Simulation summary

AgPb2Sn2 (Ccc2, orthorhombic) by DFT-PBEsol → energy of formation 0.03 eV/atom
Zn3SeTe2 (I4/mmm) by PET-OMAD-S (machine-learned potential) → energy of formation -0.23 eV/atom